Simulation summary

With r²SCAN, we obtain for the 193Ir Mössbauer parameters of TiNiIrPt in Pmmm an Ir Mössbauer shift δ (w.r.t. Ir metal) of 0.67 mm/s.
With r²SCAN, we obtain for the 193Ir Mössbauer parameters of Zr2FeIr3 in R-3m an Ir Mössbauer shift δ (w.r.t. Ir metal) of 1.14 mm/s.
Calculations on the 193Ir Mössbauer spectrum of SrRhIrP2 in P3221 with r²SCAN yield an Ir Mössbauer shift δ (w.r.t. Ir metal) of 0.25 mm/s.
Calculations on the 193Ir Mössbauer parameters of ScHfRhIr in F-43m with r²SCAN yield an Ir Mössbauer shift δ (w.r.t. Ir metal) of 1.83 mm/s and a quadrupole splitting ΔEQ of Ir of 0.00 mm/s.